| compound | symmetry | case | theory | remark | result |
|---|---|---|---|---|---|
| aluminum nitride | - | Ge$_\text{Al}$–Ga$_\text{Al}$ complex, net charge +1 e | r2SCAN | - | Bader charge on a single Al atom at 3.9 Å from the defect centre 2.41 e; mean Bader charge on 2 Al atoms at 4.1 Å from the defect centre 2.41 e; Bader charge on a single N atom at 4.4 Å from the defect centre -2.41 e; mean Bader charge on 2 Al atoms at 4.4 Å from the defect centre 2.41 e; Bader charge on a single Al atom at 4.5 Å from the defect centre 2.42 e |
| near-interface V_O–F complex for SiO$_{2}$ on Si$_{0.5}$Ge$_{0.5}$(001) pseudomorphically strained to Si | - | at a depth of 0.3 Å in the Si$_{0.5}$Ge$_{0.5}$ from interface 1 | r2SCAN | one site in one model; not checked against measurements | E$_{pass}$ (vs. F$_{2}$ molecules, E$_{F}$ at Si$_{0.5}$Ge$_{0.5}$ midgap, exothermic if negative) -3.67 eV; passivation energy using HF, liberating 1/2 H$_{2}$, negative when exothermic, with E$_{F}$ at gap centre of Si$_{0.5}$Ge$_{0.5}$ -0.85 eV |
| the aqueous cleavage of the Al-N bond of Al(OH)2(H2O)-NHAl(OH)2(H2O) (a cluster model of AlN) by HCl | - | 3 further explicit waters, etchant at 1 mol/L, its parts already together, an alternative to the lowest path found, a path on which the metal first binds the new group | ωB97M-V/C-PCM//B3LYP-D4 | this method missed its lab check; the metal has fewer neighbors than in many solids, so may react far more easily than its film; the metal may hold too few waters; ωB97M-V's barriers on metals are below measured ones; forms with a further bridge, which can be much lower, were left out | ΔG‡ at 25 °C (maximum rise in G from the reactants or any prior minimum) 59.2 kJ/mol |
| CdTe (F-43m) with Al replacing 1.56% of the Cd atoms (2.3×10²⁰ cm⁻³) | - | ordered neutral dopants, r2SCAN+rVV10 lattice parameters of the pristine host, spin-orbit coupling neglected | r2SCAN | the same calculation in HSE06 missed its lab check | computed shift in bandgap energy from the undoped to the doped crystal (host-like band edges) -0.022 eV |
| elementary step cyclo[CH$_{2}$CH$_{2}$CH$_{2}$CH$_{2}$CH$_{2}$CH$_{2}$CH$_{2}$CH]* → cyclo[CH$_{2}$CH$_{2}$CH$_{2}$CH$_{2}$CH$_{2}$CH$_{2}$CHCH]* + H* on the Pt(111) surface | - | - | RPBE//rev-vdW-DF2 | - | reaction barrier measured from the adsorbed reactant 0.59 eV |
| baddeleyite-type hafnium oxide | - | Al$_\text{Hf}$–Al$_\text{Hf}$ complex, total spin moment of 0 μB in the 0 charge state and 1 μB in the -1 charge state, with a metastable structure in the -1 charge state | HSE06 | one charge is never the lowest (negative U) | ΔQ (0/-1) 4.54 amu^½ Å; maximum displacement of any atom between the q = 0 and q = -1 geometries 0.48 Å |
| the reaction N2O* → NO* + N* on Rh(111) precovered with 1.9 (EtCp) per nm² | - | 1.57 nm² cell | harmonic transition-state theory on optB88-vdW//rev-vdW-DF2 | the same calculation in rev-vdW-DF2 missed its lab check on clean surfaces' barriers | log10 of the rate constant of the forward reaction in s⁻¹ at 200 °C 7.5; log10 of the rate constant of the forward reaction in s⁻¹ at 300 °C 8.4; log10 of the rate constant of the forward reaction in s⁻¹ at 400 °C 9.1; log10 of the reverse rate constant in s⁻¹ at 300 °C, per site at unit coverages -5.2; log₁₀ of the reaction probability per gas-surface collision at 300 °C, without blocking by the layer -0.1 |
| h-BN | P63/mmc | B on N's site next to Mg on B's site, at the measured lattice, charge +1 | r2SCAN | such values missed their lab check | initial-state chemical shift of the N 1s binding energy with respect to the defect-free host, averaged over 2 atoms located 2.3 Å from the center of the defect 1.30 eV; initial-state chemical shift of the N 1s binding energy with respect to the defect-free host, averaged over 2 atoms located 2.7 Å from the center of the defect 1.01 eV; initial-state chemical shift of the N 1s binding energy with respect to the defect-free host, averaged over 2 atoms located 2.9 Å from the center of the defect 0.60 eV; initial-state chemical shift of the N 1s binding energy with respect to the defect-free host, averaged over 2 atoms located 3.0 Å from the center of the defect 1.75 eV; initial-state N 1s core-level shift ΔE$_{B}$ with respect to the perfect crystal for the atom at 3.6 Å from the defect centre 1.47 eV |
| clean α-Al$_{2}$O$_{3}$(1$\bar{1}$02) surface | - | C atom (bonded to 2 C and N) of intact adsorbed aniline, at a coverage of 0.82/nm² | r²SCAN+rVV10 | - | bond length d(C-C) 1.39 Å; d(C–N) 1.44 Å; Δz above the uppermost heavy atom of the adsorbate-free surface 2.2 Å |
| gallium phosphide | - | Te$_\text{P}$–N$_\text{P}$ complex, charge +1, atom: N with 4 Ga at 2.01 to 2.07 Å, part of the defect | r2SCAN | - | ground-state partial charge on nitrogen from Bader analysis -1.35 e |
| amorphous SiO$_{2}$ surface with OSiMe3 and OH densities of 2.1 and 2.1 nm⁻², respectively | - | C atom (in C5H10O2; bonded to 2 O and C, and to C of the surface) of reacted tBuCOOH (turned into C6H13O2 (with CH3 from the slab, on Si)), at a coverage of 0.69/nm² | r²SCAN ΔSCF on r²SCAN+rVV10 geometries | its lab check passed, but had no case like this; one small patch, and a learned potential made the glass; the surface is metastable, as it has a lower form; other products may be lower | binding energy E$_{b}$ of the carbon 1s level with respect to the vacuum level of the surface without adsorbates (calibrated to one measured line) 292.33 eV |
| cubic diamond (carbon) | - | Rh$_\text{C}$ defect, charge 0, spin 1/2, about C3v symmetry, nucleus: C with 4 C at 1.52 to 1.55 Å, 5.44 Å from the atom with the most spin, mean of 3 alike | HSE06 | - | A$_{iso}$(¹³C) 11.0 MHz; ¹³C anisotropic hyperfine parameter b (A∥ = a + 2b) 1.12 MHz; net spin within the atom's Voronoi cell 0.009 electrons; PAW-sphere s spin population of the atom 0.001 electrons; N$_{p}$↑ − N$_{p}$↓ in the atom's PAW sphere 0.005 electrons |
| amorphous Si3N4 with 4.3 NH2 and 4.3 NH per nm² | - | etch step (*N)2SiF2 + HF(g) + H2O(g) → (*N)SiF3 + *NH + H2O(g) (HF breaking the Si-N back bond, with H2O as the proton's relay; once the site has reacted with 1 HF), at the Si that starts bonded to F at 1.59, F at 1.61, N at 1.73 and N at 1.75 Å, whose 1.73 Å bond breaks, 1.16 nm² cell | r²SCAN+rVV10 | this method missed its lab check on barriers; a proton is already shared or passed in the adsorbed state; its edge-sharing tetrahedra may be unusually reactive; one patch of a glass that a learned potential made; one site of one small amorphous model; the surface is metastable, as it has a lower form | activation energy from the adsorbed state 1.46 eV |
| P replacing Al at the θ-CuAl$_{2}$(001)/WC-type TaN(0001) coincidence interface (Al-terminated CuAl$_{2}$, Ta-terminated TaN) | - | solute coverage 1 atom per 1.08 nm², 3:15 coincidence cell, 15° rotation, TaN strained 0.1% and -3.7% | r2SCAN | not checked against measurements; an idealized interface, with no sites tried inside the TaN | E$_{seg}$,min (from a substitutional site in bulk CuAl$_{2}$, negative if bound) -0.82 eV |
| Ni-doped Mo(100) (one substitutional dopant, site 4.6 Å below the surface) | - | - | rev-vdW-DF2 | this method missed its lab check on pure metals; run without spin, though it may be magnetic | substitution energy relative to bulk Mo and ferromagnetic bulk Ni 0.89 eV |
| a-Ga$_{2}$O$_{3}$ | - | H atom (of a hydroxyl; nearest O at 0.968 and 2.08 Å; its O has Ga at 1.86 Å (which has 4 O), Ga at 1.97 Å (5 O)) at interstitial H (charge -1; as a hydroxyl; nearest metals Ga at 2.4 Å, Ga at 2.4 Å, Ga at 2.9 Å, Ga at 3.3 Å and Ga at 3.4 Å) | r2SCAN | such values missed their lab check, which had only other elements; a learned potential made the glass; metals trap two of the electrons; includes a lasting rearrangement of the glass | quadrupolar coupling C_Q(²H) 0.286 MHz; quadrupolar asymmetry 0.08 |
| amorphous Ga-Zn-O with Ga:Zn = 1:5 | - | O atom (of a hydroxyl; neighbours Zn at 2.01 Å (which has 4 O), Zn at 2.01 Å (4 O), Zn at 2.04 Å (4 O); H at 0.977 Å; 0.98 Å from the defect) at interstitial H (charge +1; as a hydroxyl; nearest metals Zn at 2.4 Å, Zn at 2.5 Å, Zn at 2.6 Å, Zn at 2.6 Å and Ga at 2.8 Å), 1 eV line broadening, absolute energy scale set by the measured peak of ZnO | r²SCAN with a full core hole | not checked against measurements; a learned potential made the glass | σ$_{peak}$ of the O K-edge absorption (single peak) 1.70 Mb |
| amorphous In-Zn oxide (In:Zn = 1:2) | - | In atom (bonded to 6 O; 3.86 Å from the defect) at interstitial H (charge -1; as a hydroxyl; nearest metals Zn at 2.5 Å, Zn at 2.6 Å, Zn at 2.6 Å, In at 2.7 Å and In at 2.7 Å) | HSE06 on r²SCAN geometries | such values missed their lab check, which had only other elements; a learned potential made the glass; it may ionize in a larger cell; metals trap two of the electrons, and in HSE06 such forms are almost never as stable as charge +1; includes a lasting rearrangement of the glass | ¹¹⁵In NQCC (C_Q) 120 MHz |
| a bilayer of GaSe-type In2SeTe (Se-In-In-Te from the bottom) on GaSe-type In2SeTe (Te-In-In-Se from the bottom) in AbbA BaaB stacking | - | sites lettered from the bottom, anions in capitals | optB86b-vdW | not checked against measurements | rigid-layer shear mode frequency 12.1 1/cm; interlayer breathing frequency ω$_{LB}$ in the rigid-layer model 22.9 1/cm |
| the fourth transition state in the aqueous cleavage of the Si-Ge bond of SiH3-GeH3 (a cluster model of SiGe) by F⁻ with NH4⁺ | - | 3 further explicit waters, etchant at 1 mol/L, its parts already together, associative path; at this point: H transfer | B3LYP-D4/C-PCM | - | Si–Ge(leaving group) distance 4.321 Å; imaginary frequency magnitude 1102 1/cm |
| hexagonal lanthanum oxide | P$\bar{3}$m1 | N$_\text{O}$–Al$_\text{La}$ complex, charge -1, at a 4-fold site of O, C1 but nearly Cs symmetry, local vibrational mode: the 2nd highest of 4, mainly a stretch of O-Al | HSE06 at r²SCAN's lattice | its lab check passed, but had no case like this | harmonic vibrational frequency 630 1/cm |
| Al(C$_{2}$H$_{5}$)$_{3}$ + CF$_{3}$ → Al(CH$_{3}$CH)(C$_{2}$H$_{5}$)$_{2}$ + CHF$_{3}$ (abstraction, gas phase) | - | - | ωB97X-D3(BJ) | - | partial atomic charge (Hirshfeld) on Al in product 1 0.53 e; r(C–H) for the bond formed in the second product 1.10 Å; C–H Mayer bond order in the second product (new bond) 0.99; q(C) (Hirshfeld, second product) 0.21 e |
| alpha-quartz germanium dioxide | P3$_{1}$21 | Y$_\text{Ge}$ defect, charge 0, spin 1/2, about C1 symmetry, nucleus: Ge with 4 O at 1.73 to 1.74 Å, 4.43 Å from the atom with the most spin | PBEsol on HSE06 geometries | a lower, rearranged state exists | ⁷³Ge quadrupolar coupling constant 6.89 MHz; net spin within the atom's Voronoi cell 0.000 electrons |
| the reaction SiH3Br* → SiH2Br* + H* on Si-terminated ZrSi2(021) (axes c < a < b) | - | - | harmonic transition-state theory on optB88-vdW//rev-vdW-DF2 | the same calculation in rev-vdW-DF2 missed its lab check on barriers | log10 of the rate constant of the forward reaction in s⁻¹ at 200 °C 10.4; log10 of the rate constant of the forward reaction in s⁻¹ at 300 °C 10.8; log10 of the rate constant of the forward reaction in s⁻¹ at 400 °C 11.0; log10 of the reverse rate constant in s⁻¹ at 300 °C, per site at unit coverages 0.9; log10 of the reactive sticking probability at 300 °C -0.9 |